Simulation summary

CaCu2Ge2 [I4/mmm] | r2SCAN+rVV10 | enthalpy of formation -0.42 eV atom⁻¹
Ta3SBr7 [Cm] | r2SCAN+rVV10 | density 6.85 g/cm³ | formation energy ΔEcp relative to the most competing phases -26 meV per atom | atomization energy per atom 4.59 eV atom⁻¹
K2MnP [P4/nmm] | PBE | cell volume per atom 36.6 Å3/atom
Zr5CuAs3 [P63/mcm] | PBE | density 7.46 g/cm³ | formation energy ΔEcp relative to the most competing phases 45 meV per atom | atomization energy per atom 5.70 eV atom⁻¹ | density of states at the Fermi level 0.52 per eV per atom
FeRhSn [F-43m] | PBE | cell volume per atom 18.5 Å3/atom
RbPbF3 [P21/c] | HSE06 | theoretical band gap 5.29 eV
orthorhombic inverse perovskite Ca3GeO [Pnma] | r2SCAN | density 3.32 g/cm³ | formation energy ΔEcp relative to the most competing phases -21 meV per atom | atomization energy per atom 4.34 eV atom⁻¹
CuMn2F6 [P2] | r2SCAN+U | cell volume per atom 12.3 Å3/atom
WCl6 [R-3] | r2SCAN+D4 | net magnetic moment μ 0.00 μB per atom
RuReBr6 [P-31m] | r2SCAN+rVV10 | net magnetic moment μ 0.00 μB per atom
Cs5Cd2Tl11 [Amm2] | r2SCAN+rVV10 | cell volume per atom 37.3 Å3/atom
CsBaI3 [Pnma] | HSE06 | theoretical band gap 4.53 eV
La2PtSi3 [Fddd] | r2SCAN | density 6.99 g/cm³ | formation energy ΔEcp relative to the most competing phases -72 meV per atom | atomization energy per atom 5.69 eV atom⁻¹ | density of states at the Fermi level 0.57 per eV per atom
FeVO3 [R-3] | PBEsol+U | static dielectric constant ε0 26.2
Li2CO3 [C2] | r2SCAN+rVV10 | net magnetic moment μ 0.00 μB per atom
Cs4GeO4 [P-421c] | r2SCAN | net magnetic moment μ 0.00 μB per atom
KAgBr2 [Cmcm] | HSEsol | theoretical band gap 3.15 eV
TaW4Ge4 [I4/m] | r2SCAN | cell volume per atom 16.8 Å3/atom
SrSiTeO6 [P-31c] | HSE06 | theoretical band gap 5.45 eV
LiCa2FeN2 [P42/mcm] | HSE06 | enthalpy of formation -0.66 eV atom⁻¹
CuHgSCl [P2/m] | r2SCAN+rVV10 | net magnetic moment μ 0.00 μB per atom
KAgSc2Se4 [Imma] | r2SCAN | enthalpy of formation -1.51 eV atom⁻¹
Rb3CoO3I [P63/m] | r2SCAN+U+rVV10 | enthalpy of formation -1.45 eV atom⁻¹
NaCdMoF6 [P312] | r2SCAN+U | enthalpy of formation -2.73 eV atom⁻¹
K2PtTe2 [Immm] | r2SCAN | cell volume per atom 32.6 Å3/atom
GeHCl2F [P21/c] | r2SCAN+D4 | cell volume per atom 21.3 Å3/atom
Mn2OCl2 [Fdd2], transition: Néel | r2SCAN fit to orders, Monte Carlo | Néel point from a spin-model fit to magnetic orders 161 K
MoMn3B4 [Pmn21] | r2SCAN | net magnetic moment μ 0.90 μB per atom
KLiZnTe2 [I-4m2] | an optimally tuned hybrid (PBE-based, with a spin-orbit correction) | theoretical band gap indirectness (E_dir − Eg) from the optimally tuned hybrid 0.09 eV
TlCdI3 [Cc] | r2SCAN | density 5.49 g/cm³ | formation energy ΔEcp relative to the most competing phases 51 meV per atom | atomization energy per atom 2.08 eV atom⁻¹
RbTlS [C2/m] | PBEsol | net magnetic moment μ 0.00 μB per atom
Mn5Si3-type Zr5Si3 [P63/mcm] | r2SCAN, from the Fermi surface | mean plasma energy ħω_p 2.78 eV